Simulation summary

isolated neutral Ar–Hg diatomic system, lowest electronic state found, relative to the separate atoms | scalar-relativistic LDA (remark: not checked against measurements) | interaction energy (0.3 Å apart): 8323.7 eV | interaction energy (0.35 Å apart): 5607.1 eV | interaction energy (0.4 Å apart): 3887.9 eV | interaction energy (0.45 Å apart): 2757.9 eV | interaction energy (0.5 Å apart): 2006.1 eV | interaction energy (0.6 Å apart): 1134.4 eV
MgAl2O4 (space group Fd-3m), cleavage on the (311) plane, spinel structure, a cut that shares one atomic plane's atoms between the two sides, with O outermost on both sides | r2SCAN (remark: may depend on the slab's thickness; this cut was chosen for its relaxed work, and a flat one may break fewer bonds) | rigid separation energy (rigidly separated, far apart): 5.770 J/m²